Computed values

compound & symmetry & case & theory & result & measured \\
\hline
Co$_2$Mn$_7$N$_9$ & C2/m & (310) slab & r2SCAN & work function 3.94 eV & - \\
TlInSe2 & Fd-3m & - & HSE06 & calculated band gap 0.80 eV & TlInSe2 (I4/mcm): band gap = 1.2 eV (indirect) \\